Calculations on amorphous Sb33In19Te48 with r2SCAN with HSE06's shift (remark: a learned potential made the glass) yield a refractive index at 1550 nm of 4.930. With r2SCAN with HSE06's shift, we obtain for amorphous Te-Sb-Si-Ge (22 at.% Sb, 19 at.% Si and 12 at.% Ge, balance Te) (remark: a learned potential made the glass) a refractive index at 1550 nm of 4.299.